all-amorphous Al₂O₃-on-InGaZnO₄ stack, added S atom (bonded to 3 Ga at 2.24 to 2.59 Å and 1 Zn at 2.27 Å; 2.6 Å into the amorphous InGaZnO4 from the interface) at an O vacancy with added S (charge 0; 2.6 Å into the amorphous InGaZnO4 from the interface) in a stack by HSE06 ΔSCF (remark: atoms' shifts narrowly missed their lab check; one small model of the interface) => XPS binding energy of S 2p3/2 from the valence-band edge of amorphous InGaZnO₄, with single-line calibration to experiment 159.29 eV
otherwise H-covered 4H-SiC(000-1) with bilayer steps, reaction SiF4(g) → SiF3* + F* (dissociative adsorption; SiF3 goes to the Si atom and F to the C atom) at an atom of a step's edge and the lower terrace's nearest (bare Si and bare C), 2.62 nm² cell by r2SCAN+rVV10 => Bader charge of the reacting C atom at the transition state -2.05 e, Bader charge of the reacting F atom at the transition state -0.85 e
β-Ga₂O₃, Fe atom occupying a Ga lattice site adjacent to a Mg atom occupying a Ga lattice site (FeGa–MgGa), charge 0, spin 2, on the Ga site with 6 O at a mean 2.00 Å and the Ga site with 6 O at a mean 2.00 Å, about C1 symmetry, nucleus: O with 1 Fe at 1.79 Å, 1 Ga at 1.88 Å and 1 Mg at 2.13 Å, 1.79 Å from the atom with the most spin by DFT-HSE06 => spin-up minus spin-down p occupation in the atom's PAW sphere 0.036 electrons
O₂ on H-covered GaN(0001) where H occupies 3/4 of the top-layer Ga atoms, molecularly adsorbed at 0.95 per nm² by rev-vdW-DF2//r2SCAN+rVV10 (remark: not checked against measurements; the slab has an unscreened polarization field; at best metastable, as a reacted form is lower in r2SCAN+rVV10) => adsorption energy, defined as E(adsorbate/surface) − E(surface) − E(free adsorbate) -0.29 eV
bare 2×2-reconstructed Si(111) containing adatoms and rest atoms, following bromine adsorption to 2.6 × 10¹⁴ cm⁻², reaction Br(g) → Br(surface), periodic surface cell, 1.53 nm² in area by RPBE//r2SCAN+rVV10 (remark: r2SCAN+rVV10 missed its lab check on metals) => mean reaction energy between zero coverage and this coverage -3.08 eV
pristine (101̄0) facet of Ru, ordered monolayer of the carboxylic acid C9H18O2 (R-COOH → RCOO* + ½ H2, R = octyl) by BEEF-vdW on rev-vdW-DF2 geometries (remark: this kind of calculation missed its lab check) => surface coverage giving the lowest energy per molecule, out of 3.49 and 4.36 4.36 molecules/nm²
a-InGaO (In:Ga = 1:5), O atom (of a hydroxyl; neighbours Ga at 1.84 Å (which has 4 O), In at 2.10 Å (6 O); H at 0.987 Å; 0.99 Å from the defect) at interstitial H (charge -1; as a hydroxyl; nearest metals Ga at 2.2 Å, In at 2.6 Å, Ga at 2.8 Å, Ga at 2.8 Å and Ga at 3.1 Å) by LAK on r2SCAN geometries (remark: such values missed their lab check; a learned potential made the glass; metals trap two of the electrons, and in HSE06 such forms are almost never as stable as charge +1; includes a lasting rearrangement of the glass) => C_Q(¹⁷O) 5.54 MHz, EFG asymmetry parameter η 0.85
K atom dissolved interstitially in amorphous TiB₂, geometry-optimized from the largest cavities, site average by DFT-r2SCAN (remark: not checked against measurements; a learned potential made the glass; the glass settled further at some sites; an estimate, as the glass settled further at some sites) => solution energy with bulk potassium as the reference state 3.14 eV
A-La₂O₃, Ge atom occupying a La lattice site (GeLa), N↑ − N↓ equivalent to 0 μB at q = -1 and 1 μB at q = -2 by HISS (remark: one charge is never the lowest (negative U); one vibration describes it poorly; such values missed their lab check) => Huang–Rhys factor in charge state -1, starting from the geometry of charge state -2 75, effective phonon energy ħΩ in charge state -1, along the -1/-2 configuration coordinate 26 meV, effective phonon energy ħΩ in charge state -2, along the -1/-2 configuration coordinate 20 meV
pristine Ir(111) slab, band of the skeletal bend at N bonded to two C and two Ir (mixed with the rock of CH3 bonded to N; the highest in wavenumber of 3 such; one mode per cell) at the reacting site before the step NMe2* + H* → HNMe2 (earlier: HNMe2 dissociates at a bond to H), computational cell 1.0 nm² in area by DFT-PBEsol (remark: not checked against measurements) => IR intensity per cell with the field normal to the surface 0.1 km/mol
SiO2 on Si0.75Ge0.25(001) strained to Si, Si dangling bond (backed by two Si and one Ge, a centre of the Pb family) with added S near the interface, 0.9 Å into the Si0.75Ge0.25 from interface 1 by HISS (remark: one site in one model; shallow levels aren't counted; a lower structure may be missing; the passivant also bonds to other atoms; the defect moves or rebonds away from this site) => stable charge state q at EF = EV (Si₀.₇₅Ge₀.₂₅) 1 e, q(EF = E_CBM), Si₀.₇₅Ge₀.₂₅ -1 e
reaction CoCp2* → Co(cyclo[CCHCHCHCH])(Cp)* + H* on Co/Si-terminated CoSi(100) precovered with 1.9 (Cp) per nm², slab area 1.56 × 10⁻¹⁴ cm² per cell by harmonic transition-state theory on rev-vdW-DF2 (remark: this method missed its lab check on clean surfaces' barriers; may be too fast, as any rise to the separated fragments isn't counted) => log₁₀ of the forward rate constant kf (s⁻¹) at 200 °C 11.1, log₁₀ of the forward rate constant kf (s⁻¹) at 300 °C 11.3, log₁₀ of the forward rate constant kf (s⁻¹) at 400 °C 11.5
near-interfacial H_i defect in the SiO₂-on-Si(001) structure (model #2), Δz = 0.1 Å into Si from interface 1, 2 Si bonded in the +1 state, 1 Si in the -1 state by DFT-r2SCAN (remark: one site in one model; includes a wider rearrangement of the stack; its rebonding leaves an atom further out short of a bond; its depth differs with its charge; the same calculation in HSE06 missed its lab check) => ε(+1/-1) − E_VBM, Si 0.52 eV
a-GaZnO (Ga:Zn = 5:1), Ga atom (bonded to 4 O; 3.26 Å from the defect) at interstitial H (charge -1; as a hydroxyl; nearest metals Ga at 2.3 Å, Ga at 2.4 Å, Ga at 2.6 Å, Zn at 2.7 Å and Ga at 3.1 Å) by HSE06 on r2SCAN geometries (remark: such values missed their lab check; a learned potential made the glass; metals trap two of the electrons) => ⁷¹Ga quadrupolar coupling constant C_Q 20.9 MHz
gaseous Zr(NHMe)(NMe2)3, name: tris(dimethylamido)(methylamido)zirconium by ωB97M-V without VV10//ωB97X-D3(BJ) (remark: not checked against measurements) => electronic contribution to the mean static polarizability 25.8 Å^3
reaction Cu(hfac)(cod)* → Cu(cod)* + hfac* on Al-terminated θ-CuAl2(001) precovered with 21.9 Cu per nm², 1.83 nm² cell, cod: 1,5-cyclooctadiene, hfac: hexafluoroacetylacetonate by harmonic transition-state theory on rev-vdW-DF2 (remark: this method missed its lab check on clean surfaces' barriers; the surface itself rearranges; the layer rearranges into a lower form than its reference; an adsorbed state may be short-lived; it may split as it lands; the saddle has no imaginary mode on a rigid slab; counts from the reactant's rearranged layer; the layer is metastable; an earlier saddle may be higher; may be too fast, as any rise to the separated fragments isn't counted) => log₁₀ of the forward rate constant kf (s⁻¹) at 200 °C 10.9, log₁₀ of the forward rate constant kf (s⁻¹) at 300 °C 11.1, log₁₀ of the forward rate constant kf (s⁻¹) at 400 °C 11.3
Zn on Hf's site near the interface of amorphous HfO2 on amorphous InGaZnO4, 1.3 Å into the amorphous HfO2 from interface 2, at a site bonded to 6 O, Fermi level at the VBM of amorphous InGaZnO4, against hcp Zn and hcp Hf by DFT-HSE06 (remark: one site in one model; includes a wider rearrangement of the stack; a hybrid's energy for a metal is a doubtful reference; not checked against measurements) => formation energy of the +2 charge state 5.49 eV, formation energy of the +1 charge state 7.26 eV, formation energy of the 0 charge state 8.79 eV
Ti(OH)₂F–OTi(OH)₃ + H2O (aqueous Ti–O cleavage, TiO₂ cluster model), hydrolyzed in pure water, 3 more waters included explicitly by ωB97M-V/SMD//B3LYP-D4 (remark: this method missed its lab check; the metal has fewer neighbors than in many solids, so may react far more easily than its film; the metal may hold too few waters; ωB97M-V's barriers on metals are below measured ones; forms with a further bridge, which can be much lower, were left out) => in vacuo electronic energy contribution to the free energy of activation at 25 °C 80.7 kJ mol⁻¹, implicit-solvent correction to the activation free energy at 25 °C -40.2 kJ mol⁻¹, zero-point correction to the Gibbs free energy barrier at 25 °C -0.3 kJ mol⁻¹, thermal enthalpy correction to ΔG‡ (excluding ZPE) at 25 °C -2.4 kJ mol⁻¹, entropic contribution (−TΔS‡) to the Gibbs free energy of activation at 25 °C 4.2 kJ mol⁻¹
zinc blende Zn0.67Mg0.33O with Se on 8.33% of the anion sites, stress-free, one quasi-random Zn32Mg16O44Se4 cell by r2SCAN+rVV10 => CN_eff(Se) 4.0, mean bond length of selenium atoms 2.361 Å
B-Ta2O5 (C2/c), B on O's site, on the 8f site with 2 Ta neighbours at a mean 1.92 Å by r2SCAN with HSE06 band edges + a polaron self-interaction correction (remark: the host's gap is unsure) => (3+/0) transition level above the valence band 4.00 eV, (3+/0) transition level below the conduction band 0.74 eV
Si on N's site with added H near the interface of Si3N4 on the polar faces of GaN, 3.9 Å into the GaN from interface 1, the Ga face, (0001), of GaN against Si3N4 by HISS (remark: one site in one model; includes a wider rearrangement of the stack; its depth differs with its charge; not checked against measurements) => energy gain on capture of a free H atom (positive if bound) without change of the charge state +3 1.55 eV, energy gain on capture of a free H atom (positive if bound) without change of the charge state +2 2.28 eV, energy gain on capture of a free H atom (positive if bound) without change of the charge state +1 2.59 eV, energy gain on capture of a free H atom (positive if bound) without change of the charge state 0 2.20 eV, energy gain upon attaching an isolated hydrogen atom with the electron chemical potential at the VBM of GaN 3.52 eV, BE w.r.t. free H atom (positive = bound, midgap EF in GaN) 1.61 eV
a-Al₂O₃/ML-MoS₂, Al atom (bonded to 4 O at 1.81 to 1.85 Å and 1 F at 2.04 Å; bonded to the added F; 3.0 Å into the amorphous Al2O3 from the interface) at an O dangling bond (backed by two Al) with F in place of the O (charge 0; 2.0 Å into the amorphous Al2O3 from the interface) in a stack by PBEsol ΔSCF on HSE06+D3(BJ) geometries (remark: atoms' shifts narrowly missed their lab check; one small model of the interface; the frozen core made Al's shifts 12% off in test molecules) => core-level shift (CLS) of Al 2p from its mean binding energy inside the pristine (defect-free) amorphous Al₂O₃ 0.29 eV, ΔE_init(Al 2p) relative to the mean binding energy inside defect-free a-Al₂O₃ 0.20 eV, Al 2p binding energy shift arising from final-state effects, relative to the average line inside the amorphous Al₂O₃ in the absence of the defect 0.09 eV
a 2-atom Nb cluster on bare NiSi(010), in the setting Pnma, whose b is the shortest axis, lowest form found, including any reaction with the surface by r2SCAN+rVV10 (remark: this method missed its lab check; may include a change of the surface itself; it reacts with the surface, and a lower structure may well be missing; the thin slab distorts; the surface is metastable, as it has a lower form) => cluster binding energy per atom vs. separated adatoms on the surface (positive = bound) 0.12 eV
amorphous-phase HfO₂, θ(F) = 6.7 nm⁻², etch step *HfF5 + HF(g) → *HfF5-F + H (on 1 O) (HF splitting its H-F bond), at a site where one Hf atom starts bonded to F at 1.89, F at 2.06, F at 2.09, F at 2.15, F at 2.16, O at 1.96 Å, 1.19 nm² cell by RPBE//r2SCAN+rVV10 (remark: not checked against measurements; an adsorbed atom ends beneath the surface; one patch of a glass that a learned potential made; one site of one small amorphous model; the surface is metastable, as it has a lower form) => reaction energy of the same dissociation from separated reactants to the lowest-energy product found (bonding may differ from the equation) -0.21 eV
wurtzite AlN (P63mc), Co on Al's site, charge -2, spin 1, about C1 symmetry, nucleus: Co with 4 N at 2.06 to 2.14 Å, part of the defect and with the most spin by DD-PBE0 on HSE06 geometries (remark: transition-metal guests' couplings missed their lab check; the orbital term is left out, and may be large) => isotropic hyperfine coupling constant of ⁵⁹Co -132 MHz, ⁵⁹Co dipolar hyperfine term A_dip (A∥ = A_iso + 2A_dip) -13.3 MHz
zircon-type HfSiO₄, Si-on-Hf antisite defect adjacent to an Y atom occupying a Hf lattice site (SiHf–YHf), charge 0, spin 1/2, about Cs symmetry, nucleus: O with 1 Si at 1.61 Å and 2 Hf at 2.12 to 2.27 Å, 2.7 Å from the atom with the most spin, mean of 2 alike by r2SCAN on HSE06 geometries (remark: a lower, rearranged state exists; the sign means little, as η is near 1) => e²qQ/h for ¹⁷O 2.36 MHz
bare β-Si3N4(0001), C atom (in CHF; bonded to H and F, and to N of the surface) of reacted CHF3 (split into CHF (on N) and 2 × F (on Si)), coverage 0.67 per nm² by r2SCAN on r2SCAN+rVV10 geometries (remark: the surface is metastable, as it has a lower form; other products may be lower; less sure, as electrons probably drifted into a level that the hole pulls down) => QTAIM charge of C in the presence of the core hole, including the hole's charge 0.18 e, increase in the adsorbate's Bader electron population with the core hole (an overestimate of the charge transfer) 1.54
H/Ge(111) at 1 ML coverage (one H atop each surface Ge), band of the skeletal bend at Mo bonded to Cl, Ge and two O (one mode per cell) at the reacting site after the step Ge-H* + MoO2Cl2 → Ge-MoO2Cl* + HCl, computational cell 1.2 nm² in area by rev-vdW-DF2 (remark: not checked against measurements; the product may have lower forms) => IR intensity per cell with the field normal to the surface 0.9 km/mol
GaAs(100)-(2×2), ending in As-S pairs, recoil ejection of S from the surface, outward kick perpendicular to the surface on the S atom (2 S-Ga plus 1 S-As surface bonds, 0.35 Å below the top atom), 1.28 nm² supercell at 0 K by HSE06 on r2SCAN geometries (remark: not checked against measurements) => rigid dissociation energy for loss of neutral S (no atoms relaxed) 5.91 eV
macedonite (PbTiO₃), Se atom occupying an O lattice site (SeO), substitutional site 1b, coordination number 1 with Ti ligands, mean bond length at the site 1.76 Å by r2SCAN with HSE06 band edges (remark: a further charge may be stable) => most positive stable charge state 6 e, lower limit of the stable charge states 0.00 e
molybdenum silicide (MoSi₂) (I4/mmm, #139), (001) cleavage with V replacing Mo atoms at the fracture plane, C11b-type structure, V coverage 2.44 nm⁻² (1 per 4 in-plane primitive cells), neutral supercell, cut across a 1.33 Å interplanar gap, both faces Si-terminated by DFT-r2SCAN (remark: not checked against measurements) => change in rigid work of separation per V atom relative to the pure crystal -0.15 eV, theoretical cohesive strength for rigid-block separation 34.5 GPa, relative change in peak traction with respect to the pure crystal -2.4 %
2H-MoS₂, F atom occupying a S lattice site adjacent to a P atom occupying a S lattice site (FS–PS), 2H polytype, at the measured lattice, charge 0, atom: P with 3 Mo at 2.41 to 2.44 Å and 1 S at 3.12 Å, part of the defect by PBEsol ΔSCF on r2SCAN geometries (remark: such values missed their lab check, which had only other elements) => P 2p core-level binding energy shift relative to substitutional P on the S site in charge state -1 0.43 eV